Relaxed structures from a DFT study of interstitial H near the interface of HfO2 on GaN(0001)

They can include metastable forms and reference structures, such as a clean host or a free molecule. Learned potentials proposed many of the starting structures, and made any amorphous part.

A periodic cell (Ga75H5Hf36N75O73, charge -1), relaxed in r2SCAN:
264
Lattice="11.4785 0 0 -0.4415 11.47 0 0.3635 -0.1144 23.3649" pbc="T T T"
N 6.723 0.414 0.072
N 8.957 2.601 0.082
N 5.781 3.376 0.083
N 2.572 3.97 0.105
N 10.986 4.722 0.145
N 4.897 6.374 0.114
N 1.838 7.021 0.122
N 10.253 7.87 0.096
N 1.002 10.248 0.102
N 0.575 1.587 0.181
N 7.001 8.63 0.203
N 4.168 9.343 0.205
N 8.015 5.634 0.267
N 9.334 10.923 0.317
N 3.677 0.973 0.369
Ga 4.375 4.566 0.717
Ga 0.561 8.424 0.694
Ga 8.818 9.074 0.714
Ga 8.488 0.844 0.773
Ga 10.741 2.911 0.814
Ga 7.551 3.785 0.776
Ga 1.269 5.259 0.79
Ga 9.842 6.103 0.821
Ga 5.842 10.072 0.834
Ga 2.805 10.591 0.761
Ga 5.402 1.624 0.865
Ga 2.252 2.198 0.89
Ga 6.632 6.856 0.937
Ga 3.56 7.602 0.873
Ga -0.332 11.384 0.976
N 8.475 0.761 2.744
N 4.449 4.573 2.719
N 0.52 8.39 2.699
N 8.888 9.134 2.718
N 5.388 1.539 2.799
N 2.275 2.256 2.828
N 10.685 3.002 2.787
N 7.583 3.814 2.751
N 1.365 5.318 2.756
N 9.784 6.101 2.777
N 6.671 6.854 2.843
N 3.584 7.619 2.806
N 5.832 9.974 2.792
N 2.735 10.665 2.755
N -0.369 11.412 2.875
Ga 6.72 0.27 3.425
Ga 3.617 0.978 3.402
Ga 8.909 2.533 3.406
Ga 5.803 3.334 3.392
Ga 2.702 4.059 3.401
Ga 11.093 4.801 3.41
Ga 8.027 5.588 3.427
Ga 4.894 6.334 3.425
Ga 1.805 7.104 3.395
Ga 10.232 7.895 3.379
Ga 7.137 8.664 3.409
Ga 4.063 9.415 3.401
Ga 0.987 10.137 3.421
Ga 9.314 10.911 3.408
Ga 0.511 1.745 3.459
N 5.814 3.309 5.347
N 6.711 0.237 5.367
N 3.611 0.992 5.353
N 0.505 1.76 5.398
N 8.908 2.526 5.37
N 2.712 4.066 5.36
N 11.102 4.818 5.375
N 8.021 5.594 5.377
N 4.919 6.355 5.371
N 1.824 7.113 5.359
N 10.226 7.887 5.352
N 7.14 8.648 5.365
N 4.055 9.405 5.359
N 0.959 10.158 5.375
N 9.331 10.927 5.363
Ga 8.469 0.737 6.019
Ga 5.382 1.51 5.971
Ga 2.283 2.27 5.981
Ga 10.668 3.042 6.033
Ga 7.585 3.806 5.996
Ga 4.483 4.573 5.99
Ga 1.387 5.337 6.014
Ga 9.789 6.107 6.012
Ga 6.687 6.871 6.013
Ga 3.591 7.629 6.006
Ga 0.506 8.38 6.022
Ga 8.899 9.15 6.025
Ga 5.817 9.919 6.006
Ga 2.728 10.676 5.994
Ga 11.1 11.435 5.999
N 5.393 1.492 7.91
N 2.283 2.276 7.924
N 7.597 3.801 7.945
N 4.497 4.571 7.927
N 2.717 10.685 7.934
N 11.539 -0.014 7.951
N 8.47 0.723 7.97
N 10.678 3.049 8.003
N 1.395 5.345 7.98
N 9.788 6.105 7.971
N 6.687 6.876 7.971
N 3.595 7.63 7.963
N 0.503 8.383 7.979
N 8.901 9.158 7.979
N 5.812 9.911 7.952
Ga 3.623 1.007 8.535
Ga 5.816 3.276 8.53
Ga 6.694 0.21 8.606
Ga 0.538 1.753 8.6
Ga 8.899 2.503 8.59
Ga 2.738 4.053 8.55
Ga 11.108 4.85 8.639
Ga 8.013 5.599 8.593
Ga 4.916 6.353 8.611
Ga 1.845 7.132 8.64
Ga 10.209 7.886 8.646
Ga 4.046 9.419 8.602
Ga 0.945 10.185 8.569
Ga 9.356 10.93 8.648
Ga 7.134 8.663 8.653
N 5.83 3.251 10.449
N 6.696 0.189 10.55
N 3.639 1.03 10.455
N 2.771 4.043 10.485
N 8.001 5.588 10.537
N 4.007 9.464 10.533
N 0.927 10.205 10.504
N 0.566 1.768 10.573
N 8.902 2.478 10.557
N 11.126 4.858 10.64
N 4.895 6.327 10.562
N 1.845 7.139 10.621
N 10.207 7.886 10.596
N 7.139 8.678 10.599
N 9.377 10.939 10.611
Ga 7.56 3.787 11.049
Ga 2.368 2.281 11.133
Ga 10.679 3.037 11.079
Ga 4.542 4.516 11.119
Ga 1.488 5.301 11.137
Ga 0.487 8.449 11.136
Ga 2.697 10.743 11.072
Ga 8.432 0.662 11.188
Ga 5.4 1.494 11.155
Ga 6.67 6.892 11.185
Ga 11.574 -0.016 11.262
Ga 9.727 6.124 11.288
Ga 3.65 7.703 11.298
Ga 8.894 9.155 11.349
Ga 5.753 9.907 11.337
H 5.216 8.174 12.144
O 10.595 2.811 12.933
O 7.515 3.642 12.912
O 4.803 4.205 12.948
H 8.88 9.242 12.899
O 2.495 11.044 12.859
O 5.32 1.388 12.957
O 2.488 2.413 13.026
O 2.029 5.255 12.96
O 0.561 8.629 13.017
O 0.327 0.088 13.132
O 8.313 0.61 13.116
O 9.385 6.238 13.074
O 6.632 6.753 13.052
O 3.237 7.88 13.198
O 5.655 10.159 13.21
Hf 8.821 2.45 13.909
Hf 1.479 7.039 13.906
Hf 0.693 1.938 13.997
Hf 5.206 7.983 14.013
Hf 6.45 5.021 14.117
Hf 3.924 0.836 14.162
Hf 3.323 4.341 14.322
Hf 1.23 10.193 14.327
O 4.718 6.036 14.561
Hf 6.868 11.074 14.66
O 11.43 5.93 14.751
O 6.841 8.954 14.917
Hf 9.427 6.16 15.012
O 8.89 4.1 15.056
O 1.876 0.814 15.158
O 1.477 3.408 15.216
O 3.063 10.456 15.169
O 10.453 1.831 15.368
O 2.421 5.903 15.446
O 7.761 1.708 15.55
O 3.963 2.541 15.456
O 1.421 8.254 15.511
O 5.551 0.416 15.554
O 7.442 6.307 15.624
O 6.013 4.088 15.839
O -0.14 10.159 15.799
O 8.571 10.678 15.879
O 4.305 8.399 16.08
O 9.697 7.918 16.231
Hf 0.703 4.936 16.374
Hf 7.819 8.793 16.615
Hf 10.7 0.155 16.673
Hf 6.002 2.218 16.724
Hf 4.198 10.376 16.822
Hf 9.348 3.115 16.907
O 9.95 5.215 16.875
Hf 3.038 7.165 16.949
Hf 2.517 2.192 17.04
O 6.256 10.183 17.072
Hf -0.004 8.576 17.173
O 4.663 5.863 17.298
O 2.424 4.316 17.396
Hf 6.697 5.457 17.436
O 0.842 1.177 17.556
O 7.538 3.432 17.623
O 11.38 3.564 17.608
O 0.647 6.57 17.582
O 3.558 0.503 17.709
O 6.883 7.512 17.928
O 2.053 8.894 17.855
O 9.795 1.41 18.051
O 4.425 2.822 18.119
O 10.653 10.189 18.2
O 6.126 0.913 18.362
O 8.205 9.571 18.65
Hf 3.829 4.755 18.79
O 8.404 5.792 18.831
O 4.448 9.794 18.812
Hf 10.385 5.62 18.858
O 3.086 6.736 19.05
Hf 6.386 10.556 19.128
Hf 11.523 2.24 19.191
O 10.338 7.653 19.151
O 2.131 2.664 19.338
O 5.864 4.846 19.258
Hf 4.311 1.15 19.617
O 10.067 3.714 19.634
Hf 7.943 7.601 19.702
Hf 2.865 8.916 19.692
Hf 9.647 10.471 19.945
O 11.392 0.562 20.336
O 2.355 10.716 20.335
O 8.357 0.16 20.417
O 6.452 8.931 20.438
O 5.702 0.04 20.726
O 5.537 2.5 20.702
O 1.37 5.105 20.701
O 1.341 7.881 20.818
O 3.902 4.705 20.953
O 9.032 8.771 21.035
O 10.071 5.888 21.086
O 4.002 7.917 21.124
Hf 6.154 4.407 21.16
O 6.903 6.462 21.175
O 11.187 9.854 21.226
O 11.673 2.856 21.292
O 7.928 3.404 21.268
Hf 10.832 7.832 21.298
O 2.965 1.472 21.352
Hf 2.139 3.335 21.421
Hf 2.63 6.436 21.406
Hf 7.08 1.315 21.476
Hf 1.454 -0.068 21.606
Hf 9.984 3.917 21.665
Hf 5.793 8.021 22.041
H 8.277 5.756 22.64
H 3.987 0.962 22.715
H 9.796 10.811 22.669

A periodic cell (Ga75H5Hf36N75O73, net moment 1 μB), relaxed in r2SCAN:
264
Lattice="11.4785 0 0 -0.4415 11.47 0 0.3635 -0.1144 23.3649" pbc="T T T"
N 8.915 2.606 0.009
N 5.769 3.426 0.033
N 6.725 0.435 0.063
N 0.583 1.623 0.099
N 2.551 4.016 0.104
N 10.948 4.735 0.103
N 4.865 6.413 0.123
N 10.266 7.878 0.081
N 0.995 10.273 0.104
N 1.838 7.048 0.185
N 7.012 8.645 0.2
N 4.16 9.361 0.188
N 3.653 1.008 0.298
N 8.002 5.654 0.252
N 9.33 10.944 0.296
Ga 4.361 4.596 0.725
Ga 0.552 8.454 0.723
Ga 8.832 9.088 0.71
Ga 8.483 0.859 0.785
Ga 5.387 1.657 0.823
Ga 10.698 2.926 0.766
Ga 7.543 3.806 0.761
Ga 1.228 5.28 0.812
Ga 9.822 6.119 0.818
Ga 5.844 10.098 0.838
Ga 2.794 10.62 0.751
Ga 2.239 2.231 0.88
Ga 3.546 7.635 0.932
Ga 6.636 6.867 0.955
Ga -0.338 11.42 0.952
N 8.455 0.775 2.739
N 10.658 3.011 2.747
N 7.559 3.826 2.73
N 4.426 4.589 2.711
N 0.5 8.409 2.71
N 8.873 9.149 2.707
N 2.722 10.687 2.737
N 5.362 1.557 2.759
N 2.254 2.271 2.806
N 1.333 5.33 2.763
N 9.76 6.112 2.768
N 6.65 6.868 2.85
N 3.563 7.639 2.84
N 5.813 9.988 2.784
N -0.386 11.438 2.848
Ga 6.693 0.291 3.415
Ga 3.598 0.997 3.399
Ga 0.486 1.765 3.449
Ga 8.885 2.549 3.401
Ga 5.781 3.345 3.384
Ga 2.677 4.072 3.401
Ga 11.06 4.806 3.41
Ga 8.004 5.593 3.43
Ga 4.875 6.344 3.439
Ga 1.775 7.116 3.414
Ga 10.208 7.906 3.381
Ga 7.122 8.681 3.411
Ga 4.044 9.44 3.412
Ga 0.968 10.161 3.414
Ga 9.3 10.924 3.4
N 5.78 3.316 5.337
N 10.192 7.89 5.347
N 6.678 0.251 5.359
N 3.584 0.999 5.352
N 0.477 1.768 5.389
N 8.872 2.534 5.364
N 2.681 4.069 5.358
N 11.066 4.821 5.373
N 7.986 5.594 5.38
N 4.889 6.356 5.38
N 1.789 7.115 5.375
N 7.112 8.655 5.368
N 4.027 9.413 5.361
N 0.932 10.166 5.368
N 9.307 10.931 5.354
Ga 11.514 -0.028 5.993
Ga 8.441 0.741 6.005
Ga 5.352 1.525 5.977
Ga 2.253 2.276 5.987
Ga 10.631 3.043 6.026
Ga 7.542 3.807 6.004
Ga 4.45 4.572 5.993
Ga 1.352 5.33 6.02
Ga 9.753 6.113 6.006
Ga 6.655 6.876 6.015
Ga 3.562 7.633 6.001
Ga 0.465 8.389 6.018
Ga 8.875 9.156 6.024
Ga 5.788 9.932 5.996
Ga 2.699 10.681 5.992
N 11.507 -0.02 7.95
N 5.358 1.51 7.924
N 2.25 2.269 7.938
N 4.45 4.567 7.934
N 5.775 9.922 7.945
N 2.687 10.668 7.939
N 8.44 0.716 7.961
N 10.628 3.038 7.997
N 7.534 3.796 7.966
N 1.345 5.323 8
N 9.733 6.109 7.97
N 6.638 6.875 7.983
N 3.557 7.625 7.965
N 0.443 8.385 7.982
N 8.872 9.155 7.988
Ga 3.592 0.988 8.528
Ga 6.665 0.224 8.585
Ga 0.495 1.748 8.588
Ga 8.849 2.498 8.577
Ga 5.749 3.292 8.585
Ga 2.711 4.042 8.582
Ga 11.032 4.839 8.621
Ga 7.968 5.592 8.586
Ga 4.865 6.334 8.609
Ga 1.789 7.13 8.587
Ga 7.098 8.673 8.619
Ga 4.021 9.409 8.591
Ga 0.912 10.181 8.567
Ga 9.326 10.928 8.646
Ga 10.159 7.871 8.671
N 3.618 0.974 10.448
N 6.672 0.21 10.536
N 8.836 2.469 10.549
N 5.726 3.286 10.535
N 2.735 4.031 10.539
N 7.929 5.577 10.544
N 0.909 10.185 10.511
N 0.515 1.747 10.566
N 10.997 4.845 10.632
N 4.835 6.319 10.581
N 1.77 7.127 10.568
N 7.09 8.693 10.571
N 4.016 9.407 10.556
N 9.348 10.926 10.625
N 10.143 7.85 10.666
Ga 7.494 3.766 11.048
Ga 1.36 5.285 11.004
Ga 2.333 2.232 11.092
Ga 10.617 3.009 11.054
Ga 6.616 6.906 11.069
Ga 0.439 8.434 11.126
Ga 2.684 10.699 11.091
Ga 8.41 0.666 11.187
Ga 5.357 1.49 11.151
Ga 3.55 7.639 11.152
Ga 11.554 -0.037 11.262
Ga 5.754 9.951 11.262
Ga 4.46 4.537 11.354
Ga 9.615 6.093 11.365
Ga 8.838 9.158 11.36
O 1.726 5.338 12.824
O 2.484 2.064 12.944
O 10.532 2.75 12.908
O 7.491 3.646 12.923
O 6.434 6.971 12.916
H 8.809 9.236 12.916
O 2.606 10.879 12.912
O 5.371 1.327 12.962
O 0.671 8.636 13.01
O 0.367 0.014 13.149
O 8.302 0.604 13.134
O 3.459 7.772 13.068
O 5.701 9.968 13.14
O 4.774 4.46 13.236
O 9.004 6.094 13.191
H 1.5 4.562 13.459
Hf 0.688 1.935 13.936
Hf 8.794 2.458 13.921
Hf 1.646 7.094 13.877
Hf 6.812 5.296 14.025
Hf 3.908 0.881 14.11
Hf 5.2 8.129 14.156
Hf 1.232 10.188 14.323
O 1.303 3.713 14.624
O 0.03 6.105 14.704
Hf 6.966 11.024 14.681
O 5.19 6.273 14.879
O 6.906 8.95 14.967
O 8.889 4.133 15.072
Hf 9.574 6.176 15.105
Hf 4.091 4.536 15.222
O 1.84 1.033 15.309
O 3 10.604 15.287
O 10.429 1.795 15.35
O 2.597 5.991 15.366
O 5.657 0.321 15.541
O 1.506 8.308 15.504
O 7.807 1.697 15.604
O 4.141 2.405 15.607
O 6.081 4.106 15.723
O 7.622 6.397 15.757
O -0.096 10.189 15.82
O 8.6 10.639 15.926
O 4.282 8.446 16.1
Hf 0.819 4.835 16.204
O 9.774 7.904 16.329
Hf 10.704 0.151 16.669
Hf 6.086 2.138 16.738
Hf 7.815 8.663 16.701
O 10.174 5.138 16.841
Hf 9.416 3.109 16.908
Hf 4.261 10.385 16.855
O 2.625 4.086 16.953
Hf 2.957 7.197 17.01
Hf 2.526 1.96 17.101
O 4.55 5.613 17.147
O 6.315 10.091 17.128
Hf 0.07 8.608 17.202
O 11.598 3.304 17.292
Hf 6.672 5.447 17.447
O 0.838 6.513 17.426
O 7.558 3.486 17.601
O 3.585 0.397 17.84
O 0.92 0.974 17.77
O 2.077 8.903 17.927
O 9.82 1.435 18.044
O 6.718 7.467 18.01
O 4.424 2.703 18.224
O 10.625 10.186 18.179
O 6.2 0.845 18.326
O 8.508 5.948 18.658
O 8.244 9.438 18.68
Hf 3.725 4.586 18.792
Hf 10.476 5.765 18.78
O 4.5 9.815 18.861
O 3.109 6.625 18.988
Hf 11.554 2.265 19.146
O 10.788 7.727 19.113
O 5.782 4.85 19.232
Hf 6.468 10.492 19.156
O 2.006 3.162 19.28
O 10.172 3.827 19.415
Hf 4.43 1.012 19.698
Hf 7.859 7.545 19.805
Hf 2.926 8.907 19.76
Hf 9.72 10.426 19.942
O 11.442 0.563 20.322
O 8.447 0.12 20.4
O 6.487 8.922 20.516
O 2.524 10.693 20.493
O 5.622 2.427 20.721
O 5.843 -0.007 20.764
O 3.858 4.637 20.943
O 1.494 7.922 20.922
O 1.284 5.242 20.97
O 10.01 5.954 20.95
O 9.132 8.663 20.959
O 2.889 1.573 21.114
O 4.09 7.843 21.055
O 11.583 2.872 21.218
O 7.97 3.448 21.171
Hf 6.125 4.355 21.157
O 6.871 6.401 21.2
O 11.245 9.839 21.216
Hf 10.961 7.802 21.3
Hf 7.212 1.309 21.488
Hf 2.046 3.4 21.471
Hf 2.721 6.424 21.545
Hf 1.479 -0.057 21.602
Hf 9.977 3.987 21.566
Hf 5.775 8.03 22.132
H 3.991 0.994 22.647
H 8.242 5.775 22.628
H 9.773 10.857 22.648

A periodic cell (Ga75H5Hf36N75O73, charge -1), relaxed in r2SCAN:
264
Lattice="11.4785 0 0 -0.4415 11.47 0 0.3635 -0.1144 23.3649" pbc="T T T"
N 6.718 0.456 0.059
N 8.921 2.643 0.081
N 5.75 3.454 0.074
N 4.874 6.441 0.145
N 10.266 7.898 0.076
N 0.999 10.299 0.098
N 0.59 1.674 0.15
N 2.561 4.045 0.159
N 10.954 4.762 0.172
N 1.849 7.081 0.195
N 7.012 8.668 0.204
N 4.164 9.391 0.192
N 3.651 1.039 0.31
N 7.997 5.673 0.269
N 9.333 10.976 0.289
Ga 4.356 4.631 0.749
Ga 0.55 8.476 0.709
Ga 8.837 9.112 0.691
Ga 2.8 10.649 0.749
Ga 8.476 0.887 0.785
Ga 5.383 1.685 0.829
Ga 10.705 2.96 0.816
Ga 7.523 3.831 0.787
Ga 1.233 5.316 0.83
Ga 9.819 6.149 0.829
Ga 5.838 10.113 0.833
Ga 2.248 2.263 0.917
Ga 3.558 7.674 0.925
Ga -0.331 11.457 0.941
Ga 6.63 6.895 0.964
N 8.444 0.801 2.743
N 4.418 4.622 2.737
N 0.491 8.439 2.705
N 8.865 9.179 2.7
N 2.714 10.719 2.741
N 0.046 -0.005 2.844
N 5.353 1.586 2.772
N 2.25 2.3 2.839
N 10.649 3.039 2.789
N 7.543 3.855 2.756
N 1.325 5.364 2.783
N 9.744 6.143 2.782
N 3.559 7.671 2.841
N 5.807 10.017 2.787
N 6.642 6.898 2.859
Ga 6.682 0.319 3.421
Ga 3.591 1.025 3.418
Ga 8.87 2.575 3.414
Ga 5.763 3.375 3.405
Ga 2.667 4.106 3.419
Ga 11.05 4.841 3.42
Ga 7.991 5.625 3.446
Ga 1.77 7.151 3.414
Ga 10.198 7.938 3.38
Ga 7.116 8.71 3.413
Ga 4.035 9.469 3.412
Ga 0.957 10.189 3.411
Ga 9.292 10.951 3.397
Ga 0.479 1.788 3.465
Ga 4.864 6.376 3.451
N 10.173 7.922 5.341
N 6.658 0.285 5.363
N 3.564 1.033 5.368
N 0.461 1.793 5.4
N 8.847 2.564 5.373
N 5.752 3.351 5.357
N 2.66 4.103 5.366
N 11.043 4.852 5.374
N 7.962 5.624 5.391
N 4.871 6.383 5.386
N 1.773 7.148 5.369
N 7.095 8.684 5.37
N 4.01 9.447 5.36
N 0.914 10.196 5.361
N 9.288 10.959 5.352
Ga 11.497 -0.003 5.999
Ga 8.424 0.769 6.011
Ga 5.333 1.559 5.995
Ga 2.232 2.318 6.011
Ga 10.613 3.072 6.03
Ga 7.516 3.837 6.023
Ga 4.416 4.607 6.026
Ga 1.329 5.364 6.025
Ga 9.733 6.144 6.014
Ga 6.63 6.905 6.03
Ga 3.546 7.663 6.006
Ga 0.447 8.417 6.016
Ga 8.858 9.183 6.031
Ga 5.771 9.963 5.998
Ga 2.677 10.711 5.997
N 11.483 -0.002 7.946
N 5.33 1.548 7.935
N 5.757 9.955 7.939
N 2.656 10.7 7.937
N 8.416 0.742 7.96
N 2.218 2.322 7.954
N 10.605 3.06 7.982
N 7.498 3.823 7.977
N 4.391 4.605 7.962
N 1.304 5.361 7.971
N 9.705 6.14 7.961
N 6.606 6.902 7.99
N 3.542 7.655 7.951
N 0.417 8.408 7.961
N 8.848 9.178 7.989
Ga 3.553 1.031 8.525
Ga 6.639 0.257 8.586
Ga 0.466 1.768 8.594
Ga 8.831 2.528 8.58
Ga 5.698 3.343 8.621
Ga 11.014 4.868 8.634
Ga 7.946 5.623 8.595
Ga 4.83 6.363 8.644
Ga 1.767 7.147 8.598
Ga 7.073 8.698 8.629
Ga 3.999 9.438 8.581
Ga 0.88 10.189 8.578
Ga 2.634 4.115 8.665
Ga 10.146 7.894 8.678
Ga 9.303 10.951 8.652
N 3.567 1.02 10.437
N 6.638 0.251 10.535
N 8.811 2.484 10.537
N 7.891 5.609 10.539
N 1.774 7.181 10.507
N 4.007 9.465 10.528
N 0.868 10.187 10.511
N 0.478 1.747 10.557
N 5.646 3.365 10.557
N 2.579 4.12 10.601
N 10.908 4.845 10.575
N 4.796 6.368 10.614
N 7.061 8.717 10.575
N 9.316 10.944 10.621
N 10.126 7.87 10.659
Ga 7.451 3.791 11.028
Ga 2.642 10.727 11.043
Ga 5.308 1.545 11.099
Ga 2.283 2.3 11.087
Ga 10.601 3.032 11.055
Ga 6.585 6.922 11.092
Ga 3.507 7.708 11.142
Ga 8.384 0.694 11.177
Ga 0.449 8.406 11.167
Ga 11.531 -0.038 11.28
Ga 9.602 6.098 11.343
Ga 5.731 9.985 11.261
Ga 1.169 5.399 11.415
Ga 8.822 9.169 11.352
Ga 4.238 4.671 11.488
O 5.347 1.513 12.933
O 2.497 2.104 12.933
O 10.652 2.726 12.918
O 7.701 3.655 12.874
O 6.475 6.964 12.935
H 8.801 9.252 12.908
O 2.602 10.873 12.857
O 0.758 8.458 13.016
O 8.315 0.62 13.123
H 5.472 3.122 13.132
O 3.484 7.901 13.055
O 5.699 10.025 13.14
O 0.37 -0.06 13.155
O 5.269 4.104 13.214
O 3.149 5.209 13.201
O 9.015 6.107 13.18
Hf 1.796 6.721 13.716
Hf 0.789 1.833 13.921
Hf 8.909 2.441 13.919
Hf 3.958 0.734 14.094
Hf 6.972 5.271 14.052
Hf 5.194 8.126 14.149
Hf 1.336 9.977 14.317
O 0.098 5.811 14.624
Hf 7.013 11.025 14.68
O 5.186 6.198 14.759
O 6.923 8.957 14.94
O 8.874 4.13 15.05
Hf 4.048 4.564 14.997
Hf 9.671 6.213 15.066
O 3.213 10.332 15.13
O 2.04 0.739 15.158
O 1.469 3.21 15.218
O 10.471 1.803 15.381
O 5.674 0.317 15.498
O 4.195 2.42 15.489
O 2.522 5.875 15.484
O 1.505 8.157 15.484
O 7.83 1.691 15.595
O 6.107 4.116 15.718
O 7.669 6.412 15.741
O -0.004 10.167 15.814
O 8.653 10.632 15.9
O 9.819 7.935 16.228
O 4.372 8.326 16.154
Hf 0.808 4.794 16.268
Hf 10.758 0.132 16.667
Hf 6.08 2.15 16.685
Hf 7.85 8.636 16.66
O 10.057 5.204 16.798
Hf 4.308 10.338 16.821
Hf 2.572 2.013 16.86
Hf 9.371 3.087 16.906
Hf 2.979 7.143 17.003
O 6.362 10.09 17.096
O 2.56 4.089 17.172
O 4.551 5.601 17.154
Hf 0.113 8.554 17.161
Hf 6.655 5.426 17.429
O 0.791 6.47 17.486
O 0.919 1.195 17.625
O 7.535 3.439 17.605
O 11.382 3.576 17.605
O 3.591 0.358 17.693
O 2.094 8.865 17.901
O 9.84 1.414 18.034
O 6.788 7.452 17.995
O 4.372 2.655 18.195
O 10.711 10.178 18.175
O 6.181 0.823 18.293
O 8.292 9.426 18.649
O 8.481 5.835 18.692
Hf 3.716 4.569 18.817
Hf 10.467 5.613 18.77
O 4.526 9.775 18.83
O 3.11 6.614 19.031
O 10.659 7.622 19.104
Hf 6.491 10.468 19.127
Hf 11.557 2.309 19.212
O 5.79 4.805 19.228
O 1.951 3.257 19.462
Hf 4.398 0.981 19.602
O 10.063 3.758 19.606
Hf 2.943 8.872 19.725
Hf 7.951 7.501 19.776
Hf 9.743 10.412 19.916
O 11.479 0.548 20.294
O 8.447 0.103 20.384
O 2.515 10.692 20.391
O 6.535 8.893 20.475
O 5.824 -0.033 20.71
O 5.573 2.402 20.711
O 1.493 7.921 20.889
O 3.865 4.66 20.993
O 9.945 5.944 21.006
O 9.144 8.681 20.973
O 2.87 1.546 21.129
Hf 6.096 4.33 21.147
O 1.233 5.269 21.114
O 4.094 7.875 21.086
O 7.917 3.385 21.234
O 6.876 6.394 21.19
O 11.27 9.812 21.178
O 11.545 2.847 21.315
Hf 10.958 7.759 21.262
Hf 7.171 1.274 21.447
Hf 1.998 3.385 21.537
Hf 2.723 6.424 21.548
Hf 1.51 -0.084 21.559
Hf 9.925 3.976 21.645
Hf 5.815 8.019 22.084
H 8.23 5.793 22.645
H 9.77 10.893 22.64
H 3.969 1.04 22.659
